{"formula": "Ti6VMoC4", "sg": "R3m", "case": "neutral C vacancy (next to 1 Mo, 4 Ti and 1 V), 24-atom cell, from the pure elements", "xc": "DFT-PBEsol", "ΔE_f [eV]": 2.57}
{"formula": "tetragonal Zn₄Se₃Te", "sg": "I4̄2m", "xc": "Stillinger-Weber (force field)", "modulus of rigidity (Hill average) [GPa]": 32.97, "Hill Young's modulus E_H [GPa]": 85.84, "elastic stiffness constant C11 [GPa]": 106.7, "elastic stiffness constant C12 [GPa]": 54.96, "elastic stiffness constant C13 [GPa]": 55.09, "elastic stiffness constant C33 [GPa]": 106.2}
{"formula": "WMo2Co2", "sg": "I4mm", "xc": "DFT-PBEsol", "magnetization M [μ_B/atom]": 0.31}
{"formula": "tetragonal MnCoSe₂", "sg": "P4̄m2", "case": "nanosheet, 4 layers", "xc": "MVS", "density of electronic states g(E) within roughly 0.2 eV on either side of the Fermi level [states/eV per atom]": 0.739, "spin polarization around the Fermi energy [%]": -15.35, "largest atomic spin magnetic moment [Bohr magnetons]": 3.880}
{"formula": "rhombohedral AlBN₂(112̄0) surface", "sg": "R3m", "case": "4.3 Å film", "xc": "sX-LDA", "calculated VBM–CBM gap [eV]": 2.04}
{"formula": "MnPdO4", "sg": "C2/m", "case": "sheet, 1 layer", "xc": "DFT-r2SCAN", "remark": "not the ground state", "largest atomic spin magnetic moment [Bohr magnetons]": 2.711}
{"formula": "tetragonal TiCo₂Al₅", "sg": "I4/mmm", "case": "Ru_Co, 1 in 8", "xc": "DFT-HSE06", "density of electronic states g(E) within roughly 0.4 eV on either side of the Fermi level [states/eV per atom]": 0.292}
{"formula": "B20 NiSi", "sg": "P213", "case": "Bi substituting for Ni, 1 in 16", "xc": "DFT-PBEsol", "remark": "doubtful: the average over energy may be far from the value at the Fermi level itself, and can even change the other way", "density of electronic states g(E) within roughly 0.4 eV on either side of the Fermi level [states/eV per atom]": 0.392}